{"formula": "BN", "sg": "F-43m", "case": "S on N's site, in its lowest form at each charge", "xc": "DD-r2SCAN", "remark": "not checked against measurements", "defect relaxation volume in charge state +1 at E_F = E_VBM [Å^3]": 9.2, "V_rel (q = +1, E_F = CBM) [Å^3]": 9.8, "dE_f/dε_∥ ((001) biaxial strain, tension positive, charge state +1, E_F = E_VBM) [meV/%]": -371, "strain derivative of the defect formation energy under uniaxial tension along [110], charge state +1, Fermi level at the VBM [meV/%]": -187}
{"formula": "amorphous SiO2 with 4.1 Si-CH3 per nm²", "case": "Si atom (in a molecule with no bond to the surface; bonded to 2 H and 2 N) of intact adsorbed SiH2(NEt2)2, coverage 0.69 per nm²", "xc": "r2SCAN ΔSCF on r2SCAN+rVV10 geometries", "remark": "not checked against measurements; one small patch, and a learned potential made the glass", "core-level Si 2p3/2 binding-energy shift (relative to Si bonded to 2 H and 2 N in gaseous SiH2(NEt2)2) [eV]": -0.78, "initial-state part of the Si 2p3/2 shift (relative to Si bonded to 2 H and 2 N in gaseous SiH2(NEt2)2) [eV]": -0.21, "final-state (screening) part of the Si 2p3/2 shift (relative to Si bonded to 2 H and 2 N in gaseous SiH2(NEt2)2) [eV]": -0.57}
{"formula": "bare RuAl(110)", "case": "surface Ru atom (bonded to 6 Al and 4 Ru, and to 2 C and Co of the adsorbate; 0.1 Å above the adsorbate-free surface's top heavy atom) beside reacted dicobalt hexacarbonyl tert-butylacetylene (split into C10H9Co2O4 (on Al and Ru), 2 × CO (on Ru) and H (on Ru)), coverage 1.00 per nm²", "xc": "r2SCAN ΔSCF on r2SCAN+rVV10 geometries", "remark": "its lab check passed, but had no case like this; other products may be lower", "ΔBE(Ru 3d5/2) vs. the substrate peak [eV]": 0.71, "initial-state term of ΔE_B(Ru 3d5/2) relative to the substrate line [eV]": 0.62, "final-state (screening) contribution to the Ru 3d5/2 binding energy shift from the substrate line [eV]": 0.09}
{"formula": "Al7N8Sc", "sg": "Cm", "case": "Ta atom occupying an Al lattice site (Ta_Al), an ordered alloy, on the 2a site with 4 N neighbours at a mean 1.91 Å", "xc": "r2SCAN with HSE06 band edges", "zero-phonon transition energy for hole capture by the q = +1 defect [eV]": 3.36, "reorganisation energy λ for hole capture by a centre of charge +1 [eV]": 0.79, "mean phonon energy ħω for hole capture at q = +1 [meV]": 82, "lower bound on the HR factor for hole capture at charge +1": 9.6, "classical nonradiative hole-trapping barrier (defect charge +1 before capture) [eV]": 2.10, "FWHM at room temperature of the luminescence from hole capture by a centre of charge +1 [eV]": 0.62}
{"formula": "gaseous FeCl(CO)3⁺", "case": "quintet, cation of: tricarbonylchloroiron", "xc": "ωB97X-D3(BJ)", "zero-point energy correction [eV]": 0.629, "lowest harmonic vibrational frequency [cm-1]": 39, "highest normal-mode frequency (harmonic) [cm-1]": 2344}
{"formula": "fluorinated β-Ga2O3(010), with 11.6 F per nm²", "case": "reaction Ga* + THF(g) → Ga(THF)* at a top Ga atom (originally bonded to 3 F and 2 O), 1.37 nm² cell", "xc": "ωB97M-V//r2SCAN+rVV10", "remark": "not checked against measurements; the surface is metastable, as it has a lower form", "reaction energy of the ligand's uptake [eV]": -1.86}
{"formula": "Ni3Si", "sg": "Pm-3m", "case": "O bound to the Ni vacancy, O next to 1 Si and 2 Ni", "xc": "r2SCAN", "remark": "rough, from a coarse k-mesh", "relaxation volume [Å^3]": 3.2}
{"formula": "the gas-phase dissociative ionization e⁻ + ZnMe(CH2tBu) → ZnMe⁺ + CH2tBu + 2 e⁻", "xc": "r2SCAN-D4//ωB97X-D3(BJ)", "remark": "not checked against measurements", "reaction threshold energy from thermochemistry at 0 K [eV]": 10.24}